DFT results

HSE06 gives CrB₂O₃F₂ [Cmc2₁, #36] a calculated direct band gap of 4.37 eV. r2SCAN gives Mn₆GaGe [I4̄m2, #119] a maximum magnetic moment on an individual atom of 3.53 Bohr magnetons, a saturation magnetisation μ_0M_s of 0.00 T, a Fermi-level spin polarization magnitude of 0.0 % and an E(lowest non-FM order) − E(FM) of -107 meV per magnetic atom.